Computed values

gas-phase dissociation TiCl2(NMe2) → TiCl2 + NMe2; B2GP-PLYP-D3(BJ)//ωB97X-D3(BJ) (remark: not checked against measurements); bond dissociation energy (BDE) at 0 K: 3.54 eV
gas-phase dissociation As(SiMe3)Cl2 → AsCl2 + SiMe3; B2GP-PLYP-D3(BJ)//ωB97X-D3(BJ) (remark: not checked against measurements); bond dissociation energy (BDE) at 0 K: 2.77 eV
vapor-phase elimination of atomic F from SiFCl2 to give SiCl2; B2GP-PLYP-D3(BJ)//ωB97X-D3(BJ) (remark: not checked against measurements); bond dissociation energy (BDE) at 0 K: 4.64 eV
Ga(NH2)(g) dissociating to Ga(g) and NH2(g); ωB97M-V//ωB97X-D3(BJ) (remark: not checked against measurements); bond dissociation energy (BDE) at 0 K: 3.66 eV